Relaxed structures from a DFT study of these cases:
- Si(NCO)4 adsorbed on methylated amorphous SiO2 (a model of SiOCH), with 2.8 Si-CH3 and 1.4 OH per nm²
- the reaction O-H* + Si(NCO)4 → O-Si(NCO)3* + HNCO on methylated amorphous SiO2 (a model of SiOCH), with 2.8 Si-CH3 and 1.4 OH per nm²
- the reaction Si(NCO)4 → SiC4N4O4(CH3)* (in which the surface's Si-C bond parts, with what it took from the surface in brackets) on methylated amorphous SiO2 (a model of SiOCH), with 2.8 Si-CH3 and 1.4 OH per nm²

They can include metastable forms and reference structures, such as a clean host or a free molecule. Learned potentials proposed many of the starting structures, and made any amorphous part.

A slab (C4H20O56Si29), relaxed in r2SCAN+rVV10 with the first 34 atoms held:
109
Lattice="12.0481 0 0 -0.1842 12.0409 0 0 0 32.5" pbc="T T F"
H 6.495 8.504 6
H 1.397 2.37 6.221
H 5.891 4.253 6.189
H 11.44 11.547 6.236
O 0.269 11.59 6.618
O 0.771 2.226 6.933
O 8.161 3.645 7.092
H 10.634 4.226 7.212
Si 6.606 3.958 7.436
Si 6.571 8.685 7.449
Si 0.771 0.764 7.654
O 7.192 10.182 7.744
H 2.94 4.14 7.884
Si 9.444 3.98 8.027
O 5.941 2.668 8.148
O 7.549 7.546 8.092
O 5.076 8.57 8.086
O 2.237 0.405 8.21
O 6.488 5.182 8.481
O 9.145 0.083 8.704
O 11.695 0.874 8.784
O 9.067 5.368 8.81
O 3.884 10.753 8.875
O 9.703 2.679 8.951
Si 7.654 6.183 8.968
Si 7.948 10.878 9
Si 3.326 0.06 9.346
Si 10.2 1.178 9.301
Si 4.285 9.267 9.312
O 8.806 9.659 9.647
O 2.968 8.441 9.835
O 6.863 11.426 10.101
O 5.329 9.28 10.562
O 2.308 11.819 10.685
Si 3.014 4.298 9.331
O 3.009 5.892 9.468
O 4.473 1.164 9.662
Si 5.365 2.515 9.669
O 4.383 3.745 9.99
O 1.8 3.597 10.151
O 7.306 6.464 10.516
Si 2.85 7.024 10.58
O 6.537 2.627 10.807
O 10.321 1.086 10.904
Si 9.204 9.481 11.212
O 1.407 6.794 11.289
O 11.726 3.257 11.543
O 10.682 10.026 11.48
O 4.137 7.031 11.581
Si 1.298 3.314 11.667
O 9.018 7.968 11.72
Si 7.092 11.466 11.714
Si 10.465 2.332 11.927
O 9.039 3.155 11.871
Si 4.968 8.401 11.919
Si 7.576 2.414 12.035
Si 7.674 7.091 11.952
Si 2.006 0.292 12.134
O 7.927 0.847 12.07
O 8.18 10.355 12.096
O 1.967 1.928 12.214
O 0.314 11.832 12.333
O 6.409 7.964 12.518
O 1.681 4.575 12.643
O 5.862 11.258 12.74
Si 1.155 6.123 12.751
Si 11.435 10.604 12.786
O 3.974 9.246 12.868
O 8.004 5.959 13.032
O 11.691 6.13 13.348
O 0.271 9.353 13.292
O 2.737 11.613 13.26
O 10.754 1.816 13.418
O 7.066 2.767 13.535
O 1.926 7.168 13.745
H 9.213 3.882 13.751
O 10.396 11.237 13.878
Si 3.352 10.277 13.96
Si 1.132 8.477 14.353
Si 5.963 11.242 14.406
Si 10.312 0.688 14.494
O 9.163 4.274 14.634
Si 8.496 5.769 14.574
H 7.064 9.116 14.716
H 8.279 10.384 14.717
O 8.775 1.034 14.848
O 6.22 0.727 14.916
Si 7.364 1.87 14.902
Si 11.297 6.481 14.928
O 2.264 9.495 14.883
O 4.532 10.709 14.948
O 9.706 6.803 14.958
C 7.276 10.133 15.05
H 6.231 5.438 15.432
O 0.057 7.847 15.385
H 11.486 4.151 15.653
C 7.088 6.049 15.718
H 6.786 7.097 15.664
O 11.241 0.761 15.818
C 11.833 5.11 16.035
H 0.875 5.092 16.1
H 7.251 10.147 16.142
H 11.135 1.521 16.391
C 7.197 2.773 16.49
H 6.259 3.327 16.533
H 8.021 3.451 16.691
H 7.344 5.831 16.755
H 11.444 5.248 17.045
H 7.163 2.015 17.277

A slab (C4H20O56Si29), relaxed in r2SCAN+rVV10 with the first 34 atoms held:
109
Lattice="12.0481 0 0 -0.1842 12.0409 0 0 0 32.5" pbc="T T F"
H 6.495 8.504 6
H 1.397 2.37 6.221
H 5.891 4.253 6.189
H 11.44 11.547 6.236
O 0.269 11.59 6.618
O 0.771 2.226 6.933
O 8.161 3.645 7.092
H 10.634 4.226 7.212
Si 6.606 3.958 7.436
Si 6.571 8.685 7.449
Si 0.771 0.764 7.654
O 7.192 10.182 7.744
H 2.94 4.14 7.884
Si 9.444 3.98 8.027
O 5.941 2.668 8.148
O 7.549 7.546 8.092
O 5.076 8.57 8.086
O 2.237 0.405 8.21
O 6.488 5.182 8.481
O 9.145 0.083 8.704
O 11.695 0.874 8.784
O 9.067 5.368 8.81
O 3.884 10.753 8.875
O 9.703 2.679 8.951
Si 7.654 6.183 8.968
Si 7.948 10.878 9
Si 3.326 0.06 9.346
Si 10.2 1.178 9.301
Si 4.285 9.267 9.312
O 8.806 9.659 9.647
O 2.968 8.441 9.835
O 6.863 11.426 10.101
O 5.329 9.28 10.562
O 2.308 11.819 10.685
Si 3.015 4.298 9.331
O 3.012 5.893 9.468
O 4.473 1.163 9.661
Si 5.366 2.514 9.669
O 4.383 3.745 9.99
O 1.801 3.599 10.151
O 7.307 6.463 10.516
Si 2.85 7.024 10.58
O 6.536 2.624 10.808
O 10.323 1.087 10.904
Si 9.204 9.481 11.212
O 1.408 6.793 11.289
O 11.726 3.26 11.542
O 10.683 10.025 11.477
O 4.136 7.032 11.583
Si 1.298 3.315 11.667
O 9.019 7.967 11.719
Si 7.093 11.465 11.714
Si 10.465 2.334 11.926
O 9.038 3.156 11.869
Si 4.968 8.402 11.919
Si 7.577 2.412 12.036
Si 7.675 7.091 11.951
Si 2.006 0.293 12.134
O 7.931 0.846 12.07
O 8.179 10.352 12.095
O 1.965 1.928 12.213
O 0.315 11.831 12.334
O 6.409 7.964 12.517
O 1.682 4.575 12.644
O 5.863 11.26 12.741
Si 1.155 6.124 12.751
Si 11.435 10.604 12.784
O 3.975 9.247 12.869
O 8.004 5.961 13.034
O 0.27 9.353 13.292
O 2.739 11.615 13.259
O 10.755 1.819 13.417
O 11.693 6.13 13.351
O 7.07 2.764 13.537
O 1.927 7.17 13.743
H 9.205 3.883 13.751
O 10.393 11.238 13.873
Si 3.353 10.279 13.959
Si 1.133 8.479 14.352
Si 5.965 11.242 14.406
Si 10.317 0.689 14.493
O 9.163 4.276 14.633
Si 8.497 5.771 14.576
H 7.07 9.115 14.698
H 8.28 10.387 14.726
O 6.229 0.725 14.921
O 8.782 1.037 14.855
Si 7.37 1.87 14.907
Si 11.299 6.482 14.93
O 2.265 9.497 14.882
O 4.533 10.711 14.949
O 9.708 6.803 14.959
C 7.275 10.128 15.046
H 6.225 5.462 15.43
O 0.06 7.848 15.386
H 11.459 4.158 15.682
C 7.092 6.056 15.722
H 6.805 7.109 15.68
O 11.256 0.754 15.809
C 11.837 5.115 16.04
H 0.88 5.075 16.074
H 7.24 10.129 16.138
H 11.179 1.523 16.377
C 7.203 2.777 16.492
H 6.274 3.345 16.529
H 8.036 3.443 16.697
H 7.344 5.825 16.757
H 11.479 5.276 17.059
H 7.153 2.022 17.281

A slab (C8H20N4O60Si30), relaxed in r2SCAN+rVV10 with the first 34 atoms held:
122
Lattice="12.0481 0 0 -0.1842 12.0409 0 0 0 32.5" pbc="T T F"
H 6.495 8.504 6
H 1.397 2.37 6.221
H 5.891 4.253 6.189
H 11.44 11.547 6.236
O 0.269 11.59 6.618
O 0.771 2.226 6.933
O 8.161 3.645 7.092
H 10.634 4.226 7.212
Si 6.606 3.958 7.436
Si 6.571 8.685 7.449
Si 0.771 0.764 7.654
O 7.192 10.182 7.744
H 2.94 4.14 7.884
Si 9.444 3.98 8.027
O 5.941 2.668 8.148
O 7.549 7.546 8.092
O 5.076 8.57 8.086
O 2.237 0.405 8.21
O 6.488 5.182 8.481
O 9.145 0.083 8.704
O 11.695 0.874 8.784
O 9.067 5.368 8.81
O 3.884 10.753 8.875
O 9.703 2.679 8.951
Si 7.654 6.183 8.968
Si 7.948 10.878 9.001
Si 3.326 0.06 9.347
Si 10.2 1.178 9.301
Si 4.285 9.267 9.312
O 8.806 9.659 9.647
O 2.968 8.441 9.835
O 6.863 11.426 10.101
O 5.329 9.28 10.562
O 2.308 11.819 10.685
Si 2.999 4.285 9.331
O 2.934 5.875 9.513
O 4.471 1.169 9.664
Si 5.365 2.52 9.672
O 4.378 3.753 9.986
O 1.791 3.524 10.109
O 7.298 6.466 10.512
Si 2.82 7.035 10.6
O 6.534 2.639 10.813
O 10.341 1.088 10.902
Si 9.208 9.484 11.213
O 1.38 6.843 11.345
O 10.689 10.015 11.496
Si 1.319 3.295 11.642
O 11.742 3.265 11.589
O 4.121 7.036 11.585
O 9.015 7.968 11.714
Si 7.096 11.469 11.715
Si 10.473 2.323 11.939
O 9.054 3.157 11.857
Si 7.668 7.097 11.944
Si 4.963 8.403 11.919
Si 7.588 2.421 12.033
Si 2.015 0.281 12.141
O 7.931 0.853 12.058
O 8.185 10.359 12.094
O 1.969 1.917 12.223
O 0.336 11.797 12.36
O 6.403 7.963 12.515
O 1.777 4.585 12.553
O 5.87 11.258 12.742
Si 1.217 6.104 12.791
Si 11.434 10.586 12.814
O 3.973 9.25 12.869
O 7.999 5.962 13.02
O 0.253 9.312 13.32
O 2.767 11.626 13.262
O 10.745 1.79 13.422
O 7.11 2.782 13.54
O 11.812 5.966 13.535
H 9.209 3.896 13.752
O 1.975 7.17 13.769
O 10.403 11.226 13.9
Si 3.374 10.29 13.965
H 0.146 3.591 14.274
Si 1.168 8.478 14.366
Si 5.983 11.248 14.411
Si 10.328 0.678 14.536
Si 8.535 5.81 14.549
O 9.279 4.35 14.603
H 7.078 9.125 14.71
H 8.3 10.39 14.737
O 6.224 0.739 14.903
O 8.781 1.019 14.856
Si 7.382 1.867 14.909
O 9.736 6.894 14.868
O 2.277 9.517 14.886
Si 11.299 6.506 15.004
O 4.554 10.707 14.954
H 1.553 4.256 15.108
C 7.292 10.139 15.053
C 0.698 3.588 15.211
H 1.041 2.578 15.418
O 0.124 7.823 15.424
H 6.304 5.473 15.487
C 7.168 6.091 15.736
H 6.86 7.137 15.681
O 11.268 0.768 15.833
H 7.26 10.147 16.145
C 11.854 4.052 16.311
N 11.455 5.379 16.339
H 11.258 1.537 16.426
C 7.225 2.808 16.467
H 6.26 3.311 16.532
H 8.018 3.538 16.593
H 7.464 5.884 16.765
O 9.945 9.631 17.098
O 11.516 3.297 17.222
H 7.28 2.089 17.288
C 10.204 8.557 17.463
Si 10.858 5.831 17.935
N 10.462 7.463 17.877
N 9.439 5.02 18.4
C 9.183 3.957 18.917
N 0.041 5.635 19.078
O 8.859 2.96 19.415
C 0.845 4.859 19.528
O 1.647 4.169 20.008
